Computed values

GdPPt (P-6m2) / r2SCAN / mean Bader basin volume (Gd) 16.4 Å³ / mean Bader basin volume (Pt) 22.9 Å³ / mean Bader basin volume (P) 18.9 Å³
CrF4O2 (P-1) / r²SCAN+rVV10 / nearest neighbours (O–O) 1.19 Å / nearest neighbours (Cr–F) 1.75 Å
Ag3Sn4 (C2/m) / r2SCAN / mean Bader charge (Ag) -0.34 e / mean Bader charge (Sn) 0.26 e
Br2Cl2Rb2Sn (I4/mmm), 119Sn Mössbauer spectrum / r²SCAN+rVV10 / isomer shift against CaSnO3 or SnO2 (Sn) 4.21 mm/s / quadrupole splitting (Sn) 0.12 mm/s / field gradient Vzz (Sn) -1.45 ×10²¹ V/m² / field gradient's asymmetry (Sn) 0.00
Ag2CrTe4 (Imma) / r²SCAN+rVV10 / elastic constant (C11) 77.1 GPa / elastic constant (C12) 45.5 GPa / elastic constant (C13) 43.2 GPa / elastic constant (C22) 82.2 GPa / elastic constant (C23) 53.1 GPa / elastic constant (C33) 64.5 GPa
GaYZn2 (Amm2) / r2SCAN / volume 18.2 Å³ per atom
AlCCrSc2 (P4/mmm) / r2SCAN / mean interband ε2 from 800 to 2500 nm 25
ordered Hf0.5Zr0.375Ti0.125 (Pmm2) / r2SCAN / plasma frequency 2.85 eV / rms Fermi velocity 2.60 ×10⁵ m/s / resistivity times mean free path 17.4 ×10⁻¹⁶ Ω m² / lowest plasma frequency 2.70 eV / highest plasma frequency 3.05 eV / resistivity times mean free path along best axis 16.3 ×10⁻¹⁶ Ω m²